Simulation summary

| Formula | Symmetry | Theory | Result |
|---|---|---|---|
| ZrCo2SiB | No. 107 | r2SCAN | Co quadrupolar coupling magnitude 8.55 MHz; highest NQR transition frequency for Co 1.67 MHz; silicon electric field gradient (Vzz) 0.93 ×10²¹ V/m²; Si-site field-gradient asymmetry parameter 0.00; boron electric field gradient (Vzz) 0.43 ×10²¹ V/m²; B-site field-gradient asymmetry parameter 0.00 |
| Ta-Mn-Co compound TaMnCo | No. 74 | r2SCAN | Ta-projected spin moment magnitude from a calculation with spin-orbit coupling 0.41 μ_B; Mn-projected spin moment magnitude from a calculation with spin-orbit coupling 2.55 μ_B; Co-projected spin moment magnitude from a calculation with spin-orbit coupling 1.35 μ_B; total spin moment M_spin with spin–orbit coupling (SOC) 3.23 μB per formula unit |
| W-Ru-Ir compound WRu2Ir | No. 63 | r2SCAN | W 5d PDOS at EF (states/eV/W atom) 0.31; Ru 4d PDOS at EF (states/eV/Ru atom) 0.79; Ir 5d PDOS at EF (states/eV/Ir atom) 0.43 |
| Sc2V4In3C3 (scandium vanadium indium carbide) | No. 15 | r2SCAN | distance between the nearest vanadium and carbon atoms 2.02 Å; distance between the nearest scandium and carbon atoms 2.28 Å; first-neighbor distance r(In–In) 2.89 Å |
| weberite-type Nd3NbO7 | No. 63 | r2SCAN | m*_DOS (electrons) 7.3 m0; 300 K effective density of conduction-band states NC 5e+20 cm^-3; energy separation to the next conduction band 0.18 eV; effective hole mass 1.9 m0; m*_DOS,h 2.4 m0; effective density of states at the valence band edge at room temperature 9.2e+19 cm^-3 |
| C20H28N6O6 | P-1 | r2SCAN+rVV10 | single-crystal elastic constant C24 2.9 GPa; single-crystal elastic constant C25 -0.5 GPa; single-crystal elastic constant C26 -2.9 GPa; single-crystal elastic constant C34 -1.2 GPa; single-crystal elastic constant C35 8.9 GPa; single-crystal elastic constant C36 -2.0 GPa |
| DyCdInCl6 (dysprosium cadmium indium chloride) | No. 163 | r2SCAN+rVV10 | distance between the nearest cadmium and chlorine atoms 2.63 Å; distance between the nearest dysprosium and chlorine atoms 2.64 Å; distance between the nearest indium and chlorine atoms 3.13 Å |
| Zr-Ir-Pd compound Zr3IrPd2 | No. 65 | r2SCAN | density of states at the Fermi level 0.91 per eV per atom |